Simulation summary

With HSE06, we obtain for a germanium dangling bond back-bonded to three germanium atoms near the interface of SiO2 with Ge(001) (d_int = 0.7 Å (in Ge, from interface #1)) (remark: one site in one model; this method missed its lab check) a 73Ge isotropic hyperfine interaction at the main spin-bearing atom, charge state 0 of -165.9 MHz.

With HSE06, we obtain for a Ge-site vacancy close to the SiO2/Si0.25Ge0.75(001) interface with relaxed Si0.25Ge0.75 (d_int = 4.7 Å in Si0.25Ge0.75 (interface #2), 1NN shell: 3 Ge, 1 Si) (remark: one site in one model; the carrier is trapped on other atoms nearby; this method missed its lab check) a 73Ge isotropic hyperfine interaction at the main spin-bearing atom, charge state +1 of -127.2 MHz.